Computed values

r2SCAN+U predicts that TaV<sub>2</sub>O<sub>6</sub> in Amm2, no. 38 has a density of states effective mass for electrons of 4.6 m₀, an effective density of states in the conduction band at 300 K of 2.5e+20 cm⁻³, a gap to the next-higher conduction band in the same spin channel of 0.00 eV, an energy distance to the bottom of the conduction band of opposite spin of 0.96 eV, a hole effective mass of 2.2 m₀ and a hole DOS effective mass of 2.2 m₀.

r2SCAN gives Na2GeTeO6 in P-31c a density of states effective mass for electrons of 0.48 m₀, an effective density of states in the conduction band at 300 K of 8.4e+18 cm⁻³, an energy difference between the first and second conduction bands of 0.57 eV, a hole effective mass of 20 m₀, a hole DOS effective mass of 32 m₀ and an effective DOS N<sub>v</sub> (T = 300 K) of 4.6e+21 cm⁻³.

r2SCAN+rVV10 gives HfCaRb₂Te₄ in P2/m a density of states effective mass for electrons of 1.3 m₀, an effective density of states in the conduction band at 300 K of 3.9e+19 cm⁻³, an energy difference between the first and second conduction bands of 0.99 eV, a hole effective mass of 0.41 m₀, a hole DOS effective mass of 0.60 m₀ and an effective DOS N<sub>v</sub> (T = 300 K) of 1.2e+19 cm⁻³.

r2SCAN+rVV10 predicts that CuIn<sub>5</sub>Te<sub>8</sub> in P-42m, no. 111 has a density of states effective mass for electrons of 0.14 m₀, an effective density of states in the conduction band at 300 K of 1.3e+18 cm⁻³, an energy difference between the first and second conduction bands of 0.00 eV, a hole effective mass of 0.61 m₀, a hole DOS effective mass of 1.7 m₀ and an effective DOS N<sub>v</sub> (T = 300 K) of 5.5e+19 cm⁻³.

r2SCAN gives SrZrTeO<sub>6</sub> in P312, no. 149 a density of states effective mass for electrons of 0.61 m₀, an effective density of states in the conduction band at 300 K of 1.2e+19 cm⁻³, an energy difference between the first and second conduction bands of 2.50 eV, a hole effective mass of 8.6 m₀, a hole DOS effective mass of 14 m₀ and an effective DOS N<sub>v</sub> (T = 300 K) of 1.3e+21 cm⁻³.

r2SCAN+U+rVV10 gives TlFe<sub>2</sub>Cl<sub>6</sub> in C2, no. 5 a density of states effective mass for electrons of 11 m₀, an effective density of states in the conduction band at 300 K of 8.8e+20 cm⁻³, a gap to the next-higher conduction band in the same spin channel of 0.00 eV, a hole effective mass of 19 m₀, a hole DOS effective mass of 13 m₀ and an effective DOS N<sub>v</sub> (T = 300 K) of 1.2e+21 cm⁻³.

r2SCAN+U gives CaWF<sub>5</sub> in P2<sub>1</sub>/c, no. 14 a density of states effective mass for electrons of 0.41 m₀, an effective density of states in the conduction band at 300 K of 6.6e+18 cm⁻³, a gap to the next-higher conduction band in the same spin channel of 0.50 eV, an energy distance to the bottom of the conduction band of opposite spin of 0.29 eV, a hole DOS effective mass of 18 m₀ and an effective DOS N<sub>v</sub> (T = 300 K) of 2e+21 cm⁻³.

r2SCAN+U predicts that Y<sub>4</sub>Mo<sub>4</sub>O<sub>11</sub> in Pbam, no. 55 has a density of states effective mass for electrons of 7.0 m₀, an effective density of states in the conduction band at 300 K of 4.7e+20 cm⁻³, a gap to the next-higher conduction band in the same spin channel of 0.00 eV, a hole effective mass of 5.2 m₀, a hole DOS effective mass of 6.6 m₀ and an effective DOS N<sub>v</sub> (T = 300 K) of 4.3e+20 cm⁻³.

r2SCAN+rVV10 predicts that FrAgPS<sub>3</sub> in C2/m, no. 12 has a density of states effective mass for electrons of 1.0 m₀, an effective density of states in the conduction band at 300 K of 2.5e+19 cm⁻³, an energy difference between the first and second conduction bands of 0.60 eV, a hole effective mass of 2.2 m₀, a hole DOS effective mass of 2.5 m₀ and an effective DOS N<sub>v</sub> (T = 300 K) of 1e+20 cm⁻³.

r2SCAN+rVV10 gives Tl<sub>2</sub>U<sub>2</sub>HfSe<sub>6</sub> in C2/m, no. 12 a density of states effective mass for electrons of 0.67 m₀, an effective density of states in the conduction band at 300 K of 1.4e+19 cm⁻³, a gap to the next-higher conduction band in the same spin channel of 0.18 eV, an energy distance to the bottom of the conduction band of opposite spin of 0.30 eV, a hole effective mass of 1.4 m₀ and a hole DOS effective mass of 1.9 m₀.

r2SCAN+rVV10 predicts that BaCaMgSbP in Cmc2<sub>1</sub>, no. 36 has a density of states effective mass for electrons of 0.51 m₀, an effective density of states in the conduction band at 300 K of 9.1e+18 cm⁻³, an energy difference between the first and second conduction bands of 0.83 eV, a hole effective mass of 0.71 m₀, a hole DOS effective mass of 0.97 m₀ and an effective DOS N<sub>v</sub> (T = 300 K) of 2.4e+19 cm⁻³.

r2SCAN gives Eu<sub>2</sub>HoTaO<sub>6</sub> in P2<sub>1</sub>/c, no. 14 a density of states effective mass for electrons of 1.2 m₀, an effective density of states in the conduction band at 300 K of 3.2e+19 cm⁻³, a gap to the next-higher conduction band in the same spin channel of 0.02 eV, a hole DOS effective mass of 50 m₀, an effective DOS N<sub>v</sub> (T = 300 K) of 8.9e+21 cm⁻³ and a spacing between the uppermost valence band and the next one of like spin of 0.00 eV.

r2SCAN+rVV10 gives CsGaBr<sub>4</sub> in Pnma, no. 62 a density of states effective mass for electrons of 0.65 m₀, an effective density of states in the conduction band at 300 K of 1.3e+19 cm⁻³, an energy difference between the first and second conduction bands of 0.01 eV, a hole effective mass of 3.9 m₀, a hole DOS effective mass of 7.8 m₀ and an effective DOS N<sub>v</sub> (T = 300 K) of 5.5e+20 cm⁻³.

r2SCAN+rVV10 gives KTlGa<sub>2</sub>I<sub>4</sub> in P2/m, no. 10 a density of states effective mass for electrons of 0.39 m₀, an effective density of states in the conduction band at 300 K of 6.2e+18 cm⁻³, an energy difference between the first and second conduction bands of 0.16 eV, a hole effective mass of 0.35 m₀, a hole DOS effective mass of 0.49 m₀ and an effective DOS N<sub>v</sub> (T = 300 K) of 8.7e+18 cm⁻³.

r2SCAN+rVV10 predicts that BaSnBr<sub>6</sub> in C2/m, no. 12 has a density of states effective mass for electrons of 0.29 m₀, an effective density of states in the conduction band at 300 K of 3.9e+18 cm⁻³, an energy difference between the first and second conduction bands of 3.90 eV, a hole effective mass of 1.4 m₀, a hole DOS effective mass of 1.6 m₀ and an effective DOS N<sub>v</sub> (T = 300 K) of 5.2e+19 cm⁻³.

r2SCAN+rVV10 predicts that C<sub>24</sub>H<sub>22</sub>O<sub>4</sub> in P-1, no. 2 has a density of states effective mass for electrons of 4.6 m₀, an effective density of states in the conduction band at 300 K of 2.5e+20 cm⁻³, an energy difference between the first and second conduction bands of 0.21 eV, a hole effective mass of 7.9 m₀, a hole DOS effective mass of 7.3 m₀ and an effective DOS N<sub>v</sub> (T = 300 K) of 5e+20 cm⁻³.

r2SCAN gives Na<sub>3</sub>AlP<sub>2</sub> in Ibam, no. 72 a density of states effective mass for electrons of 0.81 m₀, an effective density of states in the conduction band at 300 K of 1.8e+19 cm⁻³, an energy difference between the first and second conduction bands of 0.18 eV, a hole effective mass of 1.7 m₀, a hole DOS effective mass of 4.2 m₀ and an effective DOS N<sub>v</sub> (T = 300 K) of 2.2e+20 cm⁻³.

r2SCAN gives alpha-Ge a density of states effective mass for electrons of 0.097 m₀, an effective density of states in the conduction band at 300 K of 7.5e+17 cm⁻³, an energy difference between the first and second conduction bands of 2.23 eV, a hole effective mass of 0.22 m₀, a hole DOS effective mass of 0.79 m₀ and an effective DOS N<sub>v</sub> (T = 300 K) of 1.8e+19 cm⁻³. When it is measured, the hole mass is 0.3 m_e (density-of-states).

r2SCAN+U gives YMnFeO<sub>5</sub> in Pbam, no. 55 a density of states effective mass for electrons of 4.6 m₀, an effective density of states in the conduction band at 300 K of 2.5e+20 cm⁻³, a gap to the next-higher conduction band in the same spin channel of 0.00 eV, an energy distance to the bottom of the conduction band of opposite spin of 0.54 eV, a hole effective mass of 1.3 m₀ and a hole DOS effective mass of 1.0 m₀.

r2SCAN+rVV10 predicts that TlAgTiBr<sub>6</sub> in P312, no. 149 has a density of states effective mass for electrons of 5.1 m₀, an effective density of states in the conduction band at 300 K of 2.9e+20 cm⁻³, an energy difference between the first and second conduction bands of 0.05 eV, a hole effective mass of 1.1 m₀, a hole DOS effective mass of 1.6 m₀ and an effective DOS N<sub>v</sub> (T = 300 K) of 5.3e+19 cm⁻³.

r2SCAN+rVV10 gives Na<sub>2</sub>Sr<sub>3</sub>PaSe<sub>6</sub> in C2/m, no. 12 a density of states effective mass for electrons of 4.2 m₀, an effective density of states in the conduction band at 300 K of 2.2e+20 cm⁻³, a gap to the next-higher conduction band in the same spin channel of 0.01 eV, an energy distance to the bottom of the conduction band of opposite spin of 0.15 eV, a hole DOS effective mass of 17 m₀ and an effective DOS N<sub>v</sub> (T = 300 K) of 1.8e+21 cm⁻³.

r2SCAN predicts that KScS<sub>4</sub> in P4/nbm, no. 125 has a density of states effective mass for electrons of 3.7 m₀, an effective density of states in the conduction band at 300 K of 1.8e+20 cm⁻³, an energy difference between the first and second conduction bands of 0.30 eV, a hole effective mass of 0.45 m₀, a hole DOS effective mass of 1.1 m₀ and an effective DOS N<sub>v</sub> (T = 300 K) of 3e+19 cm⁻³.

r2SCAN+rVV10 predicts that Cs<sub>3</sub>K<sub>2</sub>AgSb<sub>2</sub> in R-3m, no. 166 has a density of states effective mass for electrons of 0.22 m₀, an effective density of states in the conduction band at 300 K of 2.7e+18 cm⁻³, an energy difference between the first and second conduction bands of 0.46 eV, a hole effective mass of 1.6 m₀, a hole DOS effective mass of 5.8 m₀ and an effective DOS N<sub>v</sub> (T = 300 K) of 3.5e+20 cm⁻³.

r2SCAN+rVV10 predicts that Cu(AsF<sub>6</sub>)<sub>2</sub> in P-1, no. 2 has a density of states effective mass for electrons of 28 m₀, an effective density of states in the conduction band at 300 K of 3.7e+21 cm⁻³, a gap to the next-higher conduction band in the same spin channel of 2.69 eV, a hole effective mass of 33 m₀, an in-plane m<sub>h</sub>* of 23 m₀ and a hole DOS effective mass of 17 m₀.